Computed values

- Ga10N8AsP in C222: EV93 density of states within about 0.4 eV of the Fermi energy 0.051 states/eV per atom
- Ir2RhSe8 in P-1: vdW-DF2 cell volume per atom 23 Å³/atom
- HfZrV2C2N2 in C2/m: DFT (r2SCAN) net magnetic moment μ 0.3 μB per atom
- ordered Cd0.5Zn0.5Te in Pm: DFT (PBEsol) electron effective mass 0.07 m0
- LiTaO2 in R3m: DFT (PBEsol) elastic constant C33 271.4 GPa, elastic constant C44 32.56 GPa, VRH Poisson's ratio 0.274
- NaCuIn2Se2Te2 in C2: DFT-LDA ΔE_f -0.4 eV per atom
- WCo7 in Fm-3m, biaxial ε_∥ = -1%, (001) plane: v2-sregTM net magnetic moment μ 1.0 μB per atom
- Bi2TeO6 in Aea2, biaxial ε_∥ = -1.5%, (001) plane: DFT (PBEsol) electron effective mass 0.46 m0
- Tl2BaCd2Se4 in C2/m: DFT (PBEsol) bulk modulus K 21 GPa
- ScIn3S6 in R-3, -0.5% biaxial strain in the (10-10) plane: DFT (PBEsol) calculated band gap 1.2 eV
- W5Se6Te4 in P-3m1: DFT (r2SCAN) (remark: doubtful: it includes the strain energy of another functional's geometry) ΔE_f -0.1 eV per atom
- Ge3Sc2Se2Te4 in R3m: rev-vdW-DF2 cell volume per atom 27 Å³/atom
- YZrSbO6 in P312: DFT (PBEsol) bulk modulus K 150 GPa
- Be3Hg3SeTe5 in P3m1: DFT (PBEsol) calculated band gap 0.0 eV
- Ba2NiCu3Si2 in P3m1: MACE-MPA-0 (machine-learned potential) ΔE_f -0.3 eV per atom
- LaBiSc2O6 in Pmn21, in the LaBiIn2O6 lattice: DFT (r2SCAN) (remark: doubtful) hole eff. mass (directional harmonic avg.) 1.807 m0
- C6H4BClF3PO2 in C2/c: r²SCAN+D3(BJ)-ATM electron effective mass 6.00 m0
- Rb3Cl2Br in P-3m1: PET-OMAD-S+D3(BJ) (machine-learned potential) bulk modulus K 18 GPa
- LiMgSc8Cu2Zn4 in P2/m: N12 density of states within about 0.4 eV of the Fermi energy 1.016 states/eV per atom
- Sr3Rh7Cu2 in R-3m: PET-OMat-S (machine-learned potential) elastic constant C44 42.41 GPa, VRH Poisson's ratio 0.332, longitudinal acoustic velocity (polycrystalline average) 4.473 km s⁻¹, shear sound speed (polycrystalline) 2.241 km s⁻¹, Debye temperature derived from elastic moduli 284.4 K
- Pb2BeZnSe4 in Pmmm: DFT (PBEsol) density of states within about 0.2 eV of the Fermi energy 0.269 states/eV per atom
- Y3AlTe6 in R-3: LC-ωPBE calculated E_g^dir 6.157 eV
- Mg2Al6N in Fm-3m, in the Mg2Sc6N lattice: hybrid DFT (HSE06) calculated band gap 0.0 eV
- ordered TiSe1.5Te0.5 in P3m1: hybrid DFT (HSE06) calculated band gap 0.3 eV
- TaCo2 in Cmmm: DFT (r2SCAN) ΔE_f -0.1 eV per atom
- CaHfPb2O6 in F-43m: HSEsol+SOC absorption edge at α = 10 μm⁻¹ 4.728 eV, reflectance at 589 nm 14.76 %, index of refraction n for 589 nm light 2.248, k (589 nm) 0.000, index of refraction n for 193 nm light 2.055, k (193 nm) 1.164
- CaSc2FeO6 in R-3: LAK net magnetic moment μ 0.2 μB per atom
- H-type lanthanum pyrosilicate in P-1, ε_[010] = -1.5%, uniaxial: DD-RSH-CAM calculated band gap 8.7 eV
- ScTiTa2O8 in P2, in the LuScTa2O8 lattice: hybrid DFT (HSE06) net magnetic moment μ 0.1 μB per atom
- ordered Hf0.5Ti2.5C2 in P3m1, under an applied pressure of 16 GPa: hybrid DFT (HSE06) cell volume per atom 12 Å³/atom
- MnTiVSe4 in Cm, spins 90° spiral: DFT (PBEsol) mean nearest-neighbour (NN) spacing 2.492 Å
- Co5AlSi4 in P4/mmm: DFT (r2SCAN) net magnetic moment μ 0.4 μB per atom